Simulation summary

[GGA-PBE] NiPdSi [P31m, no. 157], neutral Pd_Si defect (next to 3 Ni and 6 Pd), vs. pure elements, 27 atoms/cell: energy of formation = 2.2 eV